Calculated properties

formula	case	theory	remark	stable charge with the Fermi level at the VBM of amorphous InGa3Zn2O8 [e]	stable charge with the Fermi level at the CBM of amorphous InGa3Zn2O8 [e]
V_O near the a-Al₂O₃/a-InGa₃Zn₂O₈ interface	a-Al₂O₃ side, 3.0 Å from interface 1, site with 3 Al nearest neighbors	TASK	one site in one model; shallow levels aren't counted; a nearby site is lower; a lower state of another sort isn't counted; a lower structure may be missing	2	0.00
an O vacancy with added 2 F near the interface of amorphous HfO2 on amorphous InGa3Zn2O8	1.0 Å into the amorphous HfO2 from interface 1	r2SCAN	one site in one model; shallow levels aren't counted	2	0.00